Calculated properties

When the (011) surface of AgInS2 in Pna21 is calculated with r2SCAN, the surface energy is 0.5 J/m².

When the (11$\bar{1}$) surface of BiO$_{4}$Sc in #13 is calculated with r2SCAN+rVV10, the surface energy is 1.4 J/m².

When the (100) surface of defect chalcopyrite HgIn$_{2}$Te$_{4}$ is calculated with r2SCAN+rVV10, the surface energy is 0.5 J/m².

We ran r2SCAN on the (111) surface of TiTaNb in Fmm2 and found that its surface energy is 2.4 J/m².

When the (121) surface of As$_{2}$BaGa$_{2}$ in #14 is calculated with r2SCAN, the surface energy is 0.4 J/m².

We ran r2SCAN on the (311) surface of Sc2OsZn in Fm-3m and found that its surface energy is 1.8 J/m².

When the (210) surface of CdPr$_{2}$Si$_{2}$ in #127 is calculated with r2SCAN, the surface energy is 1.1 J/m².

We ran r2SCAN on the (100) surface of Al$_{3}$Ti$_{2}$Zn in #65 and found that its surface energy is 1.9 J/m².